DFT results

bixbyite indium oxide (space group Ia3̄, cubic), Al_In defect, on the In site with 6 O neighbours at a mean 2.19 Å, net spin 1 μB at charge +1 and 0 μB at charge 0, in a metastable form at charge 0 | HISS (remark: this method missed its lab check) | transition level above valence band (+1/0): 1.02 eV | transition level below conduction band (+1/0): 2.52 eV